Simulation summary

crystal & symmetry & theory & computed bandgap [eV] \\
\hline
orthorhombic Ru5AuGa6 & #71 & hybrid DFT (HSE06) & 0.00 \\